{"formula": "AmCrSr2O6", "sg": "P21/c", "xc": "r²SCAN+U", "Cr magnetic moment [μ_B]": 2.33, "Am magnetic moment [μ_B]": 4.08}
{"formula": "Co3Nb2Ge", "sg": "P63/mmc", "xc": "r2SCAN", "Nb magnetic moment [μ_B]": 0.39, "Co magnetic moment [μ_B]": 1.88, "Ge magnetic moment [μ_B]": -0.04}
{"formula": "Fe3Ni2Rh2", "sg": "C2/m", "xc": "r2SCAN", "Ni magnetic moment [μ_B]": 0.87, "Rh magnetic moment [μ_B]": 0.84}
{"formula": "Zn4Ni5Co", "sg": "P4/mmm", "xc": "r2SCAN", "Co magnetic moment [μ_B]": 2.11}